formula & symmetry & system & functional & remark & result \\
\hline
AlGeSbO6 & P42nm & - & r2SCAN+rVV10 & - & conduction-band density of states effective mass 0.32 mₑ; hole DOS mass 1.35 mₑ; smallest splitting between the lowest and next conduction bands near the conduction band minimum 1.87 eV; lightest principal electron mass 0.30 mₑ; maximum directional electron effective mass 0.34 mₑ; energy of the lowest opposite-spin conduction state above the conduction band minimum 0.00 eV \\
Sn2Ge3O8 & R-3m & - & HSEsol & - & E_form -1.60 eV atom⁻¹ \\
Na2InTi(PO4)3 & Cc & - & HSE06 hybrid DFT & - & calculated bandgap 4.15 eV \\
Ca2Ge3O8 & C2/m & - & r2SCAN+U, scaled to measurement & - & Eem(Mn²⁺) from r²SCAN+U 2.07 eV \\
Ca15CuO16 & Immm & - & r2SCAN0 & the magnetic order is undecided & total magnetic moment per atom 0.03 μ_B/atom \\
LiAlO2 & Pmmn & - & GW (G0W0@r2SCAN) & - & calculated bandgap 9.72 eV \\
Mg3Hg4Te3 & P-43n & - & r2SCAN+rVV10 & - & crystal density 7.32 g/cm^3; E_compound − E_competing phases 215 meV/atom; cohesive energy 2.00 eV atom⁻¹ \\
La4Y2O9(20-1) & C2/m & - & r2SCAN meta-GGA & edges about 0.5 eV higher on a face of like energy & CBM depth below vacuum (semi-local functional) 1.51 eV; semilocal ionization energy 5.86 eV \\
AlSi4C4N & Cmc21 & (010) surface & the study of adsorption in HSE06+D4 (starting from r2SCAN's structures) & - & ΔE_O* (HSE06+D4) 0.22 eV; ΔE_S* (HSE06+D4) -1.20 eV; HSE06-D4 adsorption energy of O relative to that of S 1.42 eV \\
InSb2Se3S3(001) & Cm & - & r2SCAN+rVV10 & - & surface energy σ 0.15 J/m2 \\
Na2Ge2Se5(110) & Cmcm & - & r2SCAN+rVV10 & - & surface energy σ 0.20 J/m2 \\
BaSc2Te4 & Pnma & (100) surface & r2SCAN meta-GGA & - & IP 4.23 eV \\
MgPtSi(112) & Pnma & - & r2SCAN meta-GGA & - & surface energy σ 1.16 J/m2 \\
Y2Co9Si & Immm & - & r2SCAN meta-GGA & 42% if the elements aren't told apart & surface area fraction of the dominant form on the equilibrium crystal shape 25 % \\
NaLa2Sb2Se2I & P4/nmm & - & r2SCAN+rVV10 & - & total magnetic moment per atom 0.00 μ_B/atom \\
Zr4Fe7Si & P-3m1 & - & r2SCAN meta-GGA & - & E_form -0.32 eV atom⁻¹ \\